Calculated properties

CuHg2AlTe4 (space group Pmn21)
functional: r2SCAN+rVV10
modulus of elasticity in shear: 18.3 GPa
modulus of elasticity in tension: 48.8 GPa
Poisson ratio (ν): 0.34
D$_{calc}$: 6.80 g cm⁻³
K: 49.3 GPa
Ranganathan–Ostoja-Starzewski anisotropy index: 0.33

Pt$_{7}$Ba$_{2}$O$_{18}$ (space group P-1)
functional: DFT (r2SCAN)
modulus of elasticity in shear: 72.4 GPa
modulus of elasticity in tension: 186 GPa
Poisson ratio (ν): 0.28
D$_{calc}$: 9.77 g cm⁻³
K: 139 GPa
Ranganathan–Ostoja-Starzewski anisotropy index: 0.45

Mo$_{5}$W$_{2}$V$_{5}$ (space group C2/m)
functional: DFT (r2SCAN)
modulus of elasticity in shear: 87.4 GPa
modulus of elasticity in tension: 235 GPa
Poisson ratio (ν): 0.34
D$_{calc}$: 10.4 g cm⁻³
K: 248 GPa
Ranganathan–Ostoja-Starzewski anisotropy index: 0.61

Ti$_{2}$CoSr$_{3}$O$_{9}$ (space group P-3m1)
functional: r2SCAN+U
modulus of elasticity in shear: 116 GPa
modulus of elasticity in tension: 288 GPa
Poisson ratio (ν): 0.24
D$_{calc}$: 5.42 g cm⁻³
K: 185 GPa
Ranganathan–Ostoja-Starzewski anisotropy index: 0.04